Computed values

We ran PET-OMAD-S (machine-learned potential) on Sn3PbTe4 [Pm-3m] and found that its isotropic shear modulus μ (Hill approximation) is 21.30 GPa, its VRH-averaged elastic modulus E is 54.69 GPa, its ω_max(Γ) of the simulation cell is 85.59 1/cm, its E_mix (ref. PbTe and SnTe, both Fm-3m) is 4.108 meV per atom, its Poisson's ratio from the Hill-averaged bulk and shear moduli is 0.284 and its longitudinal sound velocity v_l (polycrystalline) is 3.165 km/s.